{"compound": "surface Si vacancy on Si-terminated TiSi2(021) (C49 structure)", "system": "unreconstructed", "method": "RPBE + transition-state theory with r²SCAN vibrations", "remark": "the same calculation in r2SCAN missed its lab check on pure metals' adatoms; another, rearranged cut of this plane is lower; this ideal face wouldn't be stable in equilibrium", "log10 of the defect's own diffusion coefficient in cm²/s at 300 °C (across [100])": -13.1, "log10 of the surface mass-transport diffusivity δD in cm³/s at 100 °C (across [100], stoichiometric crystal)": -31.8, "log10 of the surface mass-transport diffusivity δD in cm³/s at 300 °C (across [100], stoichiometric crystal)": -24.3, "log10 of the surface mass-transport diffusivity δD in cm³/s at 400 °C (across [100], stoichiometric crystal)": -22.2}